Calculated properties

## Rb₂Mn₂Sb₂O₇ in Imm2
PBE+U results
enthalpy of formation: -1.8 eV/atom

## CaGa₂Si₂O₈ in P-3c1
DFT-PBE results
enthalpy of formation: -2.5 eV/atom

## Ti₄VCN₄ in Immm
MACE-MPA-0 (machine-learned potential) results
enthalpy of formation: -1.5 eV/atom

## FeCo7 in Pmm2
DFT (r2SCAN) results
remark: doubtful: it includes the strain energy of another functional's geometry
enthalpy of formation: 0.0 eV/atom

## Ta₂VC₃ in P-3m1
RPBE results
remark: doubtful: it includes the strain energy of another functional's geometry
enthalpy of formation: -0.6 eV/atom

## ordered Mg₂Ge₀.₅Si₀.₅O₄ in P3m1
PBEsol+D3(BJ) results
enthalpy of formation: -2.7 eV/atom

## ordered Sn₀.₁Si₀.₉ in I-4m2
DFT-PBE results
remark: doubtful: it includes the strain energy of another functional's geometry
enthalpy of formation: 0.1 eV/atom

## CsAgO in I4/mmm, I4/mmm before relaxation
DFT-PBE results
enthalpy of formation: -0.8 eV/atom

## ordered Sn₀.₂₅Si₀.₇₅ in P3m1
PET-MAD-S 1.6 (machine-learned potential) results
enthalpy of formation: 0.1 eV/atom

## Nb₄P₂O in P-6m2
DFT-PBEsol results
enthalpy of formation: -0.9 eV/atom

## ScSbSTe₂, atomically thin sheet
DFT-PBE results
enthalpy of formation: -0.8 eV/atom

## Bi5SbSe4Te5 in Cm
DFT (LDA) results
enthalpy of formation: -0.2 eV/atom

## Pt₃Ag in Cmmm
DFT-PBEsol results
enthalpy of formation: 0.0 eV/atom

## Cd6As3P in R-3m
MACE-MPA-0 (machine-learned potential) results
enthalpy of formation: 0.1 eV/atom

## AgInSn₂ in P-3m1
rev-vdW-DF2 results
remark: doubtful: it includes the strain energy of another functional's geometry
enthalpy of formation: 0.1 eV/atom

## Sn₃GeSi₂ in Imm2
DFT (r2SCAN) results
remark: doubtful: it includes the strain energy of another functional's geometry
enthalpy of formation: 0.1 eV/atom